DFT results

PBE, unrelaxed predicts that FeF3 (P6322) has a mean altermagnetic band splitting calculated with PBE of 0.072 eV, a PBE maximum altermagnetic splitting ΔE_max of 0.32 eV and a largest PBE site magnetic moment of 3.81 Bohr magnetons. PBE, unrelaxed predicts that Co2(PO4)F (I4_1/amd, tetragonal) has a mean altermagnetic band splitting calculated with PBE of 0.079 eV, a PBE maximum altermagnetic splitting ΔE_max of 0.49 eV and a largest PBE site magnetic moment of 2.49 Bohr magnetons. PBE, unrelaxed gives LiCuFe2TeS3 (P222_1, orthorhombic) a mean altermagnetic band splitting calculated with PBE of 0.070 eV, a PBE maximum altermagnetic splitting ΔE_max of 0.33 eV, a PBE current spin polarization along the optimal direction of 7 % and a largest PBE site magnetic moment of 3.07 Bohr magnetons. PBE, unrelaxed predicts that Mn2O(CN2) (C2, monoclinic) has a mean altermagnetic band splitting calculated with PBE of 0.104 eV, a PBE maximum altermagnetic splitting ΔE_max of 0.41 eV and a largest PBE site magnetic moment of 3.81 Bohr magnetons. PBE, unrelaxed predicts that MnFeF6 (C2/c) has a mean altermagnetic band splitting calculated with PBE of 0.147 eV, a PBE maximum altermagnetic splitting ΔE_max of 0.41 eV and a largest PBE site magnetic moment of 3.73 Bohr magnetons. PBE, unrelaxed gives FeSbO4 (I41md) a mean altermagnetic band splitting calculated with PBE of 0.198 eV, a PBE maximum altermagnetic splitting ΔE_max of 0.88 eV and a largest PBE site magnetic moment of 3.63 Bohr magnetons. PBE, unrelaxed gives Ni2PtO4 (Cmmm, orthorhombic) a mean altermagnetic band splitting calculated with PBE of 0.054 eV, a PBE maximum altermagnetic splitting ΔE_max of 0.42 eV and a largest PBE site magnetic moment of 1.44 Bohr magnetons. PBE, unrelaxed gives K3TaMn2P4 (Cm, monoclinic) a mean altermagnetic band splitting calculated with PBE of 0.361 eV, a PBE maximum altermagnetic splitting ΔE_max of 0.93 eV and a largest PBE site magnetic moment of 3.68 Bohr magnetons. PBE, unrelaxed predicts that VOBrF (P4mm, tetragonal) has a mean altermagnetic band splitting calculated with PBE of 0.043 eV, a PBE maximum altermagnetic splitting ΔE_max of 0.13 eV and a largest PBE site magnetic moment of 0.67 Bohr magnetons. PBE, unrelaxed predicts that Fe2ReO6 (P4_2/mnm, tetragonal) has a mean altermagnetic band splitting calculated with PBE of 0.104 eV, a PBE maximum altermagnetic splitting ΔE_max of 0.57 eV, a PBE current spin polarization along the optimal direction of 19 % and a largest PBE site magnetic moment of 3.30 Bohr magnetons. PBE, unrelaxed gives LiFeF4 (I4_1md, tetragonal) a mean altermagnetic band splitting calculated with PBE of 0.098 eV, a PBE maximum altermagnetic splitting ΔE_max of 0.54 eV and a largest PBE site magnetic moment of 3.79 Bohr magnetons. PBE, unrelaxed gives FeNF3 (I4_1md, tetragonal) a mean altermagnetic band splitting calculated with PBE of 0.096 eV, a PBE maximum altermagnetic splitting ΔE_max of 0.54 eV and a largest PBE site magnetic moment of 3.84 Bohr magnetons.